MnHfAs2 (P-3m1), P substituting for As (next to 6 Hf), 6.25% P | PBEsol | a-axis lattice constant: 3.672 Å | c-axis lattice parameter: 11.83 Å | mean dopant-site bond length (CN = 6): 2.553 Å | ΔV_atom/V_atom: -1.182 %
Mg2NiS4 (Cmmm, no. 65) | BEEF-vdW | volume: 19.0 Å^3/atom
V4Ni5 (I4/mmm, no. 139), Cu at the Ni position (next to 8 Ni and 4 V), 1 out of 15 | HSE06 | N(E) within ~0.4 eV of E_F: 0.693 states/eV per atom
NiAgCu2 (100) surface (I4/mmm, no. 139), slab thickness = 7.5 Å | HSE06 | computed electronic band gap: 0.00 eV
BaSrAu4 (100) surface (Immm, no. 71), slab thickness = 9.5 Å | PBEsol | workfunction: 3.37 eV
V3B2 (100) surface (P4/mbm, no. 127), slab thickness = 11.4 Å | LDA (remark: doubtful: it includes the strain energy of another functional's geometry) | E_surf: 4.50 J/m²
TaNbWCo9 (C2), Ti substituting for Nb, 1 in 4 | PBEsol (remark: doubtful: it relaxed to a cell whose proportions differ from the given one's by over 8%) | substitution energy: -0.51 eV
Sc3ZnAl3Si2 (10-10) surface (P-62m, no. 189), slab thickness = 5.8 Å | r2SCAN (remark: doubtful) | workfunction: 3.29 eV
CdZn7S6Te2 (Cm), neutral Li interstitial, 32-atom cell | r2SCAN | maximum change in position of a host atom: 0.192 Å
In5NP2As2 (Cm, no. 8) | SevenNet-l3i5 (machine-learned potential) | compression modulus: 55 GPa
Tl2GeSe3 (P-1, no. 2), vanadium at the Ge position, 1 out of 6 | optPBE-vdW (remark: doubtful: it includes the strain energy of another functional's geometry) | substitution energy: -1.06 eV
Ir2CoPt (110) surface (P4mm, no. 99), slab thickness = 5.7 Å | PBEsol | E_surf: 2.96 J/m²